Calculated properties

| Formula | Symmetry | Case | Method | Remark | Result |
|---|---|---|---|---|---|
| 4H-SiC | - | silicon vacancy defect paired with the oxygen interstitial, k-type Si site, M = 1 μB (q = -1), M = 0 μB (q = -2), metastable structure at q = -1 | HISS | the same atoms are lower as another defect; such barriers missed their lab check, and real ones can be far lower | classical capture barrier from the configuration-coordinate curves (electron capture at charge -1) 0.02 eV; Marcus capture barrier (electron capture at charge -1) 0.02 eV |
| cubic Y2O3 | Ia-3 | Fe on Y's site, on the Y site with 6 O neighbours at a mean 2.28 Å, net spin 3 μB at charge +2 and 4 μB at charge +1 | DD-r²SCAN | the host also self-traps holes; such barriers missed their lab check, and real ones can be far lower | classical capture barrier from the configuration-coordinate curves (hole capture at charge +1) 0.00 eV; Marcus capture barrier (hole capture at charge +1) 0.00 eV |
| rhombohedral AlLaO₃ | R3̄c | nitrogen at the oxygen position, net magnetization 1 μB (q = 0), 0 μB (q = -1) | HISS | such barriers missed their lab check, and real ones can be far lower | classical capture barrier from the configuration-coordinate curves (electron capture at charge 0) 1.23 eV; Marcus capture barrier (electron capture at charge 0) 1.28 eV; Marcus capture barrier (hole capture at charge -1) 0.47 eV |
| ZrHfO₄ | Pc | tungsten at the hafnium position paired with the hydrogen interstitial, spin magnetic moments of 1 and 0 μB in charge states -2 and -3, respectively, metastable in charge state -2 | DD-r²SCAN | such barriers missed their lab check, and real ones can be far lower | classical capture barrier from the configuration-coordinate curves (electron capture at charge -2) 0.00 eV; Marcus capture barrier (electron capture at charge -2) 0.00 eV |
| beta-Si₃N₄ | - | hafnium at the silicon position paired with the oxygen interstitial, spin magnetic moments of 1 and 0 μB in charge states -1 and -2, respectively, metastable in charge state -1 | r2SCAN meta-GGA | one charge is never the lowest (negative U); such barriers missed their lab check, and real ones can be far lower | classical capture barrier from the configuration-coordinate curves (electron capture at charge -1) 2.01 eV |
| zinc-blende InP | - | antimony at the indium position, net magnetization 0 μB (q = +2), 1 μB (q = +1) | r2SCAN meta-GGA | from an extrapolated curve; such barriers missed their lab check, and real ones can be far lower | classical capture barrier from the configuration-coordinate curves (electron capture at charge +2) 0.05 eV |
| monoclinic HfO2 | P21/c | Sn on Hf's site next to interstitial H, net spin 0 μB at charge +1 and 1 μB at charge 0 | r2SCAN meta-GGA | one charge is never the lowest (negative U); from an extrapolated curve; such barriers missed their lab check, and real ones can be far lower | classical capture barrier from the configuration-coordinate curves (electron capture at charge +1) 0.00 eV; Marcus capture barrier (electron capture at charge +1) 0.01 eV |
| A-La₂O₃ | - | silicon at the lanthanum position, spin magnetic moments of 1 and 0 μB in charge states 0 and -1, respectively, metastable in charge state -1 | r2SCAN meta-GGA | one charge is never the lowest (negative U); depends on the cell's size; from an extrapolated curve; such barriers missed their lab check, and real ones can be far lower | classical capture barrier from the configuration-coordinate curves (electron capture at charge 0) 0.10 eV; Marcus capture barrier (electron capture at charge 0) 0.10 eV |